Calculated properties

compound & symmetry & system & functional & remark & result \\
\hline
OH-terminated amorphous InGaZnO4 (6.9 OH nm⁻²) & - & band of the symmetric N-C stretch of CH3 bonded to N (one mode per cell) at the reacting site before the step O-H* + O-SiMe2(NMe2)* → (O)2SiMe2* + HNMe2 (earlier: SiMe2(NMe2)2 binds at O-H and loses NMe2 as HNMe2), 1.2 nm² cell & rev-vdW-DF2 & one small patch, and a learned potential made the glass & ⟨d⟩ of the stretching bonds 1.472 Å \\
aqueous conversion of [WO2(C6H4O2)2]²⁻ (distorted octahedral, singlet, ligand bound by 4 phenolic O) to [WO2(C6H4O2)(C6H5O2)(OH)]²⁻ (octahedral, singlet, ligand bound by 3 phenolic O, protonated at phenolic O) & - & balanced by liquid water; ligand, in any protonation state: catecholate & PBE0-D3(BJ)/SMD//B3LYP-D4 with no outer waters & not checked against measurements & standard free energy change ΔG° at 25 °C 26.5 kJ mol⁻¹ \\
Cr diffusion in bulk hcp Ru & - & - & PBEsol & the same calculation in r2SCAN missed its lab check & Em of the substitutional Cr–Ru vacancy pair 2.12 eV \\
freestanding (001)-oriented monoclinic Hf0.5Zr0.5O2 (P21/c) thin film with a thickness of 6 cation layers & - & Hf and Zr in alternate planes, 2×1 cell, bare, doped with 2 Gd for Hf and 1 O vacancy per 53 Å² cell, dopants in the outermost cation layer at the face with the lower vacuum level before doping & r²SCAN on r²SCAN+rVV10 geometries & not checked against measurements & dopant solution energy (bixbyite Gd2O3 consumed, monoclinic HfO2 formed) -0.193 eV per Gd; dopant-induced change in the vacuum energy difference across the slab (surface with higher E_vac before doping minus the opposite surface) 0.76 eV \\
amorphous In-Ga-Zn oxide (In:Ga:Zn = 3:2:1) & - & Ga atom (bonded to 4 O; to 6 O without the defect; 2.55 Å from the defect) at an O vacancy (charge 0; the missing O was bonded to 1 In, 2 Ga and 1 Zn; nearest metals Ga at 1.8 Å, In at 1.8 Å, Zn at 2.5 Å, Ga at 2.5 Å and Ga at 3.5 Å) & HSE06 on r²SCAN geometries & such values missed their lab check; a learned potential made the glass & ⁷¹Ga quadrupolar coupling constant C_Q -20.4 MHz \\
polar orthorhombic (Pca21) Hf0.25Zr0.75O2 with Mg on 6.25% of the cation sites and compensating vacancies on 3.12% of the O sites & - & stress-free, one quasi-random Zr23Hf7Mg2O62 cell, uniform polarization reversal through the tetragonal structure & LDA & the same calculation in r2SCAN+rVV10 missed its lab check; real films switch at far lower fields & intrinsic switching field from the maximum slope of the energy path, forward 6.8 MV/cm; intrinsic coercive field from the maximum slope of the switching path, backward 6.4 MV/cm \\
orthorhombic TiSi & No. 62 & random distribution of silicon vacancies, 12.0 per 100 lattice sites, or 24% of the Si sites, begun with parallel moments, atoms at rest, averaged over directions, two spin channels in parallel & r²SCAN + Kubo-Greenwood on PBEsol geometries & spin mixing could raise it; may be somewhat high, as the method gives the perfect crystal a resistivity too; the host has few or slow carriers, so it may be off severalfold; some moments ended antiparallel, which may not be the lowest order; the lattice partly rebuilt itself on relaxing; a cell changed shape, which a film might not allow; not fully relaxed; this functional tends to overestimate metals' moments; relaxed without spin & ρ0 194 μΩ-cm; residual resistivity per unit defect concentration 16 μΩ cm per % of sites \\
ZrHfO4 & No. 7 & Sc_Hf–H_i center, an ordered alloy, in its lowest form at each charge & HSE06 & the supercell may bias an open shell's anisotropy; not checked against measurements & minimum principal component of the elastic dipole tensor, charge state +1, Fermi level at the valence band maximum (positive for expansion) -3.1 eV; intermediate principal value of the elastic dipole tensor (positive = expansive) for charge state +1, Fermi level at the VBM 5.0 eV; P_max(q = +1, EF = E_VBM), largest eigenvalue of the elastic dipole tensor (positive = expansion) 6.9 eV \\
β-Si3N4 & P63/m & C on N's site next to Mg on Si's site, charge 0, spin 1/2, on the N site with 3 Si at a mean 1.73 Å, about C1 symmetry, nucleus: N with 3 Si at 1.71 to 1.72 Å, 2.56 Å from the atom with the most spin & HSE06 & - & ¹⁴N HFC principal value Aii (lowest in magnitude) 1.00 MHz; ¹⁴N principal hyperfine coupling constant (middle by magnitude) 1.10 MHz; ¹⁴N hyperfine A-tensor eigenvalue with the largest absolute value 8.77 MHz; core contribution to A_iso(¹⁴N) -2.36 MHz \\
EtSH adsorbed on AlN(10-10), with one F on each top Al and one H on each top N & - & coverage 1.08 per nm², intact & RPBE-D3//r²SCAN+rVV10 & not checked against measurements & energy of adsorption, negative when adsorption is favorable -0.61 eV \\
ZB GaAs & - & Be_Ga–N_As center, charge -1, C3v symmetry, local vibrational mode: the highest of 4, shared by the defect's N and Be & HSE06 at r²SCAN's lattice & - & ω_harm (64-site cell, 1 k-point) 551 cm-1 \\
amorphous In-Zn oxide (In:Zn = 1:5) & - & O atom (of those within 4 Å) whose 1s level changes most at interstitial H (charge -1) & HSE06 on r²SCAN geometries & such values missed their lab check; a learned potential made the glass; some sites aren't minima in HSE06; some sites include a lasting rearrangement of the glass; most sites probably have a lower form & magnitude of the ¹⁷O quadrupole coupling constant C_Q (e²qQ/h), mean of 7 sites bonded to 4 Zn 2.69 MHz \\
Hf0.5Zr0.5O2 (polar orthorhombic, Pca2_1) with Sr on 3.12% of cation sites and O-site vacancies of which 1.56% of O sites are compensating and 1.56% uncompensated & - & stress-free, one quasi-random Zr16Hf15SrO62 cell & r²SCAN+rVV10 & - & cell volume per cation 33.71 Å³; mean polar shift of the anions from ideal fluorite positions 0.271 Å \\
fivefold-coordinated site on the α-AlF3 (01-12) surface & - & ligand transfer F* + SiCl3(CH3) → Cl* + SiFCl2(CH3), which hands Cl to a top Al atom (originally bonded to 5 F), 1.92 nm² cell & RPBE//r²SCAN+rVV10 & r2SCAN+rVV10 missed its lab check on barriers & ΔE‡ relative to the adsorbed state 0.81 eV; transition state energy with respect to the separated reactants 1.05 eV; ETS − E_products(ads) 0.25 eV \\
F penetration into Rh(100) & - & 1.7 F atoms/nm², from its most stable site on the surface to that 2.15 to 4.3 Å deep & BEEF-vdW on rescaled rev-vdW-DF2 geometries & not checked against measurements; the saddle leads to a state with a displaced host atom & overall classical barrier height (ZPE excluded) 5.16 eV \\
the reaction Al(C2H5)F* → Al(C2H5)* + F* on Al/Ru-terminated RuAl(110) & - & - & harmonic transition-state theory on rev-vdW-DF2 & this method missed its lab check on barriers & log10 k_fwd (s⁻¹) at 200 °C 7.7; log10 k_fwd (s⁻¹) at 300 °C 8.7; log10 k_fwd (s⁻¹) at 400 °C 9.3; log10 of the reverse reaction rate per site in s⁻¹ at unit coverages and 300 °C 12.9 \\
m-ZrO2 & - & H_O center, threefold O site, charge -1, no free-carrier scattering, 1e20 defects/cm³, averaged over directions & HSE06 (partly with r²SCAN force constants) + T-matrix and Boltzmann transport & the same calculation in r2SCAN missed its lab check on dopants that give free carriers; the defect's scattering is probably a little low; the change in the bonds probably reaches beyond the atoms calculated; the host's anharmonic force constants fit less well than usual & κL at 200 K 13.5 W/mK; κL at 400 K 7.09 W/mK; κL at 600 K 5.06 W/mK \\
OH-terminated m-HfO2(-111) (terminal OH: 2.3 nm⁻², bridging OH: 2.3 nm⁻²) & - & C atom (bonded to 3 H and C; one of 12 alike) of intact adsorbed Hf(OtBu)4, coverage 0.57 per nm² & HSE06 ΔSCF on r²SCAN+rVV10 geometries & its lab check passed, but had no case like this & EB(C 1s) (adsorbate-free surface E_vac = 0, calibrated to one experimental line) 289.46 eV \\
Sn(N(CH3)2)4 + N2H4 → Sn(N(CH3)2)3(NH2NH) + HN(CH3)2 (gas phase) & - & - & ωB97X-D3(BJ) & - & entropy change of the reaction at 298 K and 1 bar 32.2 J/(mol K); zero-point energy correction to the reaction enthalpy -0.5 kJ mol⁻¹ \\
a-GaZnO (Ga:Zn = 5:1) & - & O atom (bonded to 2 Ga and 1 Zn; 3.57 Å from the defect) at interstitial H (charge -1; as H on metal; nearest metals Ga at 1.7 Å, Zn at 1.7 Å, Ga at 3.0 Å, Ga at 3.1 Å and Ga at 3.2 Å) & HSE06 on r²SCAN geometries & such values missed their lab check; a learned potential made the glass; usually not the lowest form at this charge; includes a lasting rearrangement of the glass & electric quadrupole coupling constant C_Q of the O-17 nucleus 4.55 MHz \\
gas-phase ligand exchange MoCp2Cl2 + Al(CH3)3 → Mo(CH3)Cp2Cl + Al(CH3)2Cl & - & - & PBE0-D3(BJ)//ωB97X-D3(BJ) & not checked against measurements & ΔH of reaction at 298 K -49.3 kJ mol⁻¹ \\
adsorbed H atom on the Si-terminated (112) surface of tetragonal MoSi2 carrying 6.5 preadsorbed CH3 per nm² & - & 1.24 nm² cell & r²SCAN+rVV10//rev-vdW-DF2 & the same calculation in rev-vdW-DF2 missed its lab check on clean surfaces; the surface itself rearranges; an adsorbed state may be short-lived; the layer has a lower arrangement that the search missed; may include a further rebuilding of the surface & ΔEf (vs. H2(g)) -0.47 eV; ΔΔE_ads vs. clean surface (positive = weaker binding) 0.15 eV \\
rupture of the Si–Si bond in Si(SiH3)2F-SiH3 (a cluster representing silicon) on acid hydrolysis with H3O⁺ in aqueous medium & - & 3 further explicit waters, etchant at 1 mol/L, associative path & DLPNO-CCSD(T)/CBS//B3LYP-D4 plus ωB97M-V/SMD solvation & this method missed its lab check; probably too high, as the hydronium must stay beside the bond & Gibbs free energy of association of the separated reactants into the reactant complex at 25 °C 37.9 kJ mol⁻¹; Gibbs free energy of TS2 (Si–Si cleavage with 2 H transfers) relative to the separated reactants at 25 °C 184.7 kJ mol⁻¹; Gibbs energy ΔG of the post-reactive complex relative to the reactants at infinite separation (25 °C) -36.8 kJ mol⁻¹ \\
cubic BAs & No. 216 & in biaxial tension in (111), equal strains in the plane, free along its normal & r2SCAN & - & small-strain biaxial modulus 377 GPa \\